Simulation summary

r2SCAN+rVV10 gives trigonal Mg2Al2S5 (P-3m1) a formation energy of -1.45 eV per atom.
r2SCANh gives triclinic Pb15TaTe24 (P1) a formation energy of -0.30 eV per atom.